Task: estimate the scalar-relativistic Hartree-Fock result for an isolated pair of neutral Na and Cl atoms (lowest electronic state found, relative to the separate atoms) (remark: not checked against measurements).
Answer: interaction energy (0.9 Å apart) 70.35 eV, interaction energy (1 Å apart) 48.36 eV, interaction energy (1.1 Å apart) 34.45 eV, interaction energy (1.2 Å apart) 24.87 eV, interaction energy (1.3 Å apart) 17.48 eV and interaction energy (1.4 Å apart) 11.57 eV

Task: estimate the scalar-relativistic MP2 result for a neutral O atom interacting with a neutral Pb atom in vacuum (pair energy minus the sum of the isolated-atom energies, lowest state found) (remark: not checked against measurements).
Answer: interaction energy (0.35 Å apart) 2798.2 eV, interaction energy (0.4 Å apart) 1964.8 eV, interaction energy (0.45 Å apart) 1419.1 eV, interaction energy (0.5 Å apart) 1042.8 eV, interaction energy (0.6 Å apart) 582.8 eV and interaction energy (0.7 Å apart) 339.9 eV

Task: estimate the scalar-relativistic MP2 result for an isolated pair of neutral Ti and Kr atoms (lowest electronic state found, relative to the separate atoms) (remark: not checked against measurements).
Answer: interaction energy (0.4 Å apart) 2670.4 eV, interaction energy (0.45 Å apart) 1875.5 eV, interaction energy (0.5 Å apart) 1360.6 eV, interaction energy (0.6 Å apart) 781.8 eV, interaction energy (0.7 Å apart) 485.4 eV and interaction energy (0.8 Å apart) 309.6 eV

Q: What does scalar-relativistic MP2 give for a neutral Sn atom interacting with a neutral Au atom in vacuum (pair energy minus the sum of the isolated-atom energies, lowest state found) (remark: not checked against measurements)?
A: The interaction energy (1.5 Å apart) is 34.82 eV, the interaction energy (1.6 Å apart) is 21.04 eV, the interaction energy (1.8 Å apart) is 6.280 eV, the interaction energy (2 Å apart) is 0.188 eV, the interaction energy (2.2 Å apart) is -2.119 eV and the interaction energy (2.4 Å apart) is -2.781 eV.

Q: What does scalar-relativistic r2SCAN give for a neutral Se atom interacting with a neutral Te atom in vacuum (pair energy minus the sum of the isolated-atom energies, lowest state found) (remark: not checked against measurements)?
A: The interaction energy (1.3 Å apart) is 59.14 eV, the interaction energy (1.4 Å apart) is 38.73 eV, the interaction energy (1.5 Å apart) is 24.58 eV, the interaction energy (1.6 Å apart) is 14.78 eV, the interaction energy (1.8 Å apart) is 3.506 eV and the interaction energy (2 Å apart) is -1.407 eV.

Task: estimate the scalar-relativistic LDA result for a neutral Mo atom interacting with a neutral W atom in vacuum (pair energy minus the sum of the isolated-atom energies, lowest state found) (remark: not checked against measurements).
Answer: interaction energy (0.8 Å apart) 611.1 eV, interaction energy (0.9 Å apart) 357.8 eV and interaction energy (1 Å apart) 210.1 eV

Q: What does scalar-relativistic r2SCAN give for a neutral La atom interacting with a neutral Hg atom in vacuum (pair energy minus the sum of the isolated-atom energies, lowest state found) (remark: not checked against measurements; r2SCAN's free La atom has a configuration that isn't the lowest in CCSD(T))?
A: The interaction energy (2 Å apart) is 6.754 eV, the interaction energy (2.2 Å apart) is 2.968 eV, the interaction energy (2.4 Å apart) is 1.066 eV, the interaction energy (2.6 Å apart) is 0.143 eV, the interaction energy (2.8 Å apart) is -0.267 eV and the interaction energy (3 Å apart) is -0.410 eV.

Task: estimate the scalar-relativistic Hartree-Fock result for a neutral Pd atom interacting with a neutral Ir atom in vacuum (pair energy minus the sum of the isolated-atom energies, lowest state found) (remark: not checked against measurements; lacks spin-orbit coupling, which matters here).
Answer: interaction energy (1.1 Å apart) 157.7 eV, interaction energy (1.2 Å apart) 99.41 eV, interaction energy (1.3 Å apart) 63.87 eV, interaction energy (1.4 Å apart) 40.90 eV, interaction energy (1.5 Å apart) 26.15 eV and interaction energy (1.6 Å apart) 16.96 eV